crystal & symmetry & system & measured & theory & remark & result \\
\hline
wurtzite ZnS & P63mc & - & ZnS (zincblende, F-43m): formation enthalpy = -206 kJ/mol, or -1.068 eV/atom (298.15 K) & r2SCAN+rVV10 & - & formation energy -0.97 eV per atom \\
Rb$_{7}$Na$_{4}$LiCe$_{4}$F$_{24}$ & P1, No. 1 & - & - & r2SCAN+U & - & volume 18.3 Å³ per atom \\
Mg$_{6}$Ge$_{2}$Si & Immm, No. 71 & - & - & RPBE & +0.75 eV on another face & adsorption energy of H by RPBE 0.95 eV \\
Zn2Mn2Nb2O9 & P-3c1 & - & - & HSE06 & - & net magnetic moment 0.00 μB per atom \\
NbV$_{2}$C$_{2}$ & R$\bar{3}$m, No. 166 & He$_\text{i}$ & - & r2SCAN & - & binding energy of one added He atom -3.42 eV; volume that one added He atom takes up 5.4 Å³; change of the cell's net moment with one He atom added 0.00 μB \\
SrLa$_{2}$O$_{4}$ & Pnma, No. 62 & - & - & HSE06 & - & calculated band gap 4.71 eV \\
LuB$_{4}$ & P4/mbm, No. 127 & (201) facet & - & r2SCAN+rVV10 & - & work function 3.99 eV \\
OsSbTe & P2$_{1}$/c, No. 14 & - & - & r2SCAN & - & energy of the cheapest swap of two unlike atoms 0.05 eV \\